1. MgZr₃Rh₄ (space group R3̄m, #166): SevenNet-l3i5 (machine-learned potential) enthalpy of formation -0.79 eV atom⁻¹
2. Ti₂B (space group C2/m, #12): hybrid DFT (HSE06) enthalpy of formation -0.61 eV atom⁻¹
3. MnAg4Au4Cu2 (space group Cm): DFT (PBEsol) enthalpy of formation 0.01 eV atom⁻¹
4. BeZn₃Se₃S (space group R3m, #160): DFT (r2SCAN) enthalpy of formation -0.89 eV atom⁻¹
5. Cd₂Zn₃HgS₃Se₃ (space group Cm, #8): DFT (PBEsol) enthalpy of formation -0.58 eV atom⁻¹
6. Au2Ag (space group Pnma): hybrid DFT (HSE06) (remark: doubtful: it includes the strain energy of another functional's geometry) enthalpy of formation -0.05 eV atom⁻¹
7. TiNb2SiGe5 (space group C2): PET-OMat-S (machine-learned potential) enthalpy of formation -0.38 eV atom⁻¹
8. ordered Sr₀.₅Ca₁.₅Al₂O₅ (space group P1, #1): N12 (remark: doubtful: it includes the strain energy of another functional's geometry) enthalpy of formation -2.97 eV atom⁻¹
9. Ba₂CuZn₇ (space group P4̄m2, #115): r2SCAN+SOC enthalpy of formation -0.16 eV atom⁻¹
10. CaNiAgGe (space group P4/nmm, #129): optB86b-vdW (remark: doubtful: it includes the strain energy of another functional's geometry) enthalpy of formation -0.37 eV atom⁻¹
11. HfSn₃S₄Se₄ (space group Cm, #8): r2SCAN+D3(BJ) enthalpy of formation -0.78 eV atom⁻¹
12. TaSnSSe₃ (space group Pm, #6), nanosheet, 1 layer: r2SCAN+rVV10 (remark: doubtful: it includes the strain energy of another functional's geometry) enthalpy of formation -0.63 eV atom⁻¹
13. Zr₂In₃ (space group P4/m, #83): DFT (r2SCAN) enthalpy of formation -0.42 eV atom⁻¹
14. BaAgSn (space group P4/nmm, #129): DFT (r2SCAN) enthalpy of formation -0.51 eV atom⁻¹
15. FeAsSe (space group P2₁/c, #14): MACE-MPA-0 (machine-learned potential) enthalpy of formation -0.32 eV atom⁻¹
16. LaMn₆Sn₄Ge₂ (space group P6/mmm, #191): MACE-MPA-0 (machine-learned potential) enthalpy of formation -0.23 eV atom⁻¹
17. VSn (space group I4/mmm, #139): PET-OMat-S (machine-learned potential) enthalpy of formation -0.03 eV atom⁻¹
18. Sr₃Pd₂Sn₃ (space group C2/m, #12): PET-MAD-S 1.6 (machine-learned potential) enthalpy of formation -0.76 eV atom⁻¹
19. CoPdNi₅ (space group R3m, #160): DFT (PBEsol) enthalpy of formation 0.06 eV atom⁻¹
20. Ni₅GeS₂ (space group I4/mmm, #139), nanosheet, 1 layer: DFT (LDA) (remark: doubtful: it includes the strain energy of another functional's geometry) enthalpy of formation -0.44 eV atom⁻¹
21. In3Al2GaP6 (space group Cm): DFT (PBEsol) enthalpy of formation -0.35 eV atom⁻¹
22. HfTa₄C₂N₂ (space group C2/m, #12): SG4 enthalpy of formation -0.94 eV atom⁻¹
23. Ba2IrZnN (space group P4/mmm): AM05 (remark: doubtful: it includes the strain energy of another functional's geometry) enthalpy of formation -0.35 eV atom⁻¹
24. ZrMnZn₂Cu₂ (space group Imm2, #44): DFT (LDA) enthalpy of formation -0.09 eV atom⁻¹